Simulation summary

Crystal & Space group & Case & Functional & Remark & Result & experiment \\
\hline
Al$_3$NO$_3$ & R$\bar{3}$m, #166 & point defect N$_{i}$ (q = 0), 28-atom host supercell, chemical potentials taken from the elemental phases & revPBE+D3 & doubtful: it includes the strain energy of another functional's geometry & ΔE$_f$ 5.63 eV & - \\
MoC & - & (10$\bar{1}$0)-cut slab, around 10 angstroms thick, outermost carbon swapped out for arsenic & r2SCAN meta-GGA & - & computed band gap 0.00 eV & - \\
cubic BaF$_2$ & - & point defect La$_{Ba}$, 1 out of 8 & r2SCAN meta-GGA & - & a 6.156 Å; average bond length at the dopant site (8 nearest neighbors) 2.443 Å; volume change per atom -1.495 % & - \\
TaSn2S3Se3 & - & As substituting for S (site 1 of 3) in a sheet, 1 in 9 & DFT (PBE) & - & energy of substitution 1.54 eV & - \\
Pb$_2$MgSeTe$_2$ & I4mm, #107 & (110) facet, 6.3 Å thick layer & r2SCAN meta-GGA & - & surface energy γ 0.16 J m⁻² & - \\
InGa2Sb3 & I-4m2 & (100) surface, 6.6 Å film & PET-MAD-S 1.6 (machine-learned potential) & - & surface energy γ 0.54 J m⁻² & - \\
ScNbCo$_2$Sb$_2$ & R3m, #160 & - & PET-OMat-S (machine-learned potential) & without LO-TO splitting & highest Γ-point phonon frequency 267 1/cm & - \\
Hf$_2$ZrSiO$_8$ & I$\bar{4}$, #82 & - & DFT (PBEsol) & - & ΔH$_{mix}$ relative to HfSiO$_4$ (I41/a) and HfZrO$_4$ (I41/a) -0.096 meV atom⁻¹ & - \\
HfTi$_3$S$_4$O$_4$ & Cmmm, #65 & - & WC & - & V/N 14.6 Å3/atom & - \\
K$_2$PtC$_2$ & P$\bar{3}$m1, #164 & (11$\bar{2}$0) facet, 10.2 Å thick layer & r2SCAN meta-GGA & - & surface energy γ 0.40 J m⁻² & - \\
MoS2 & - & sheet & DFT (PBEsol) & - & computed band gap 1.66 eV & - \\
NiAuSn2 & P-3m1 & (11-20) surface, 10.4 Å film & RPBE & - & density of states within about 0.2 eV of the Fermi energy 0.604 states/eV per atom & - \\
In$_2$SeS & Cm, #8 & - & PBE+D3 & - & computed lowest direct band-gap energy E$_{dir}$ 0.526 eV & - \\
Si$_2$GeSn & P3m1, #156 & - & DFT-LDA & doubtful & density of states within about 0.2 eV of the Fermi energy 0.049 states/eV per atom & - \\
L10 MgIn & - & (110) facet, 4.6 Å thick layer & DFT-LDA & - & electron work function 4.06 eV & - \\
wurtzite InN & P63mc & neutral N vacancy, 36-atom cell & DFT (PBE) & - & average outward breathing displacement of the defect's nearest neighbours -0.036 Å; largest displacement of a host atom 0.042 Å & - \\
WTeS & C2/m, #12 & 2D form, thickness of 2 layers & PET-OMat-S+D3(BJ) (machine-learned potential) & - & cleavage energy E$_{cl}$ 0.52 J m⁻² & - \\
NiSiAs & F$\bar{4}$3m, #216 & - & DFT (PBEsol) & doubtful: it includes the strain energy of another functional's geometry & ΔE$_f$ -0.19 eV/atom & - \\
rutile ZnF$_2$ & - & - & PBE0@PBE & - & computed largest eigenvalue gap in the neighborhood of the Fermi level 6.973 eV; computed HOMO-LUMO energy gap ΔE$_{HL}$ 6.973 eV & band gap 7.0 eV \\
W$_3$MoGeSi$_7$ & Pmm2, #25 & point defect Ge$_{W}$ (q = 0) (next to 1 Ge and 9 Si), 24 atoms per supercell & DFT (PBEsol) & - & density of states within about 0.4 eV of the Fermi energy 0.281 states/eV per atom & - \\
SnGe$_2$WO$_8$ & Cmm2, #35 & - & DFT (PBEsol) & - & density of states within about 0.4 eV of the Fermi energy 0.237 states/eV per atom & - \\
Ti$_2$Pt$_2$GeSi & P$\bar{4}$m2, #115 & point defect Ta$_{Ti}$ (site 1 of 2), 25% Ta doping, -0.75% biaxial strain in the (001) plane & DFT (PBEsol) & - & computed largest eigenvalue gap in the neighborhood of the Fermi level 0.925 eV; computed HOMO-LUMO energy gap ΔE$_{HL}$ 0.000 eV & - \\
VReB4 & P-6m2 & (11-20) surface, 4.3 Å film & DFT (PBEsol) & - & electron work function 4.78 eV & - \\
Mg$_3$AsP & Cmme, #67 & - & DFT (PBE) & - & conduction-band effective mass 0.29 m0 & - \\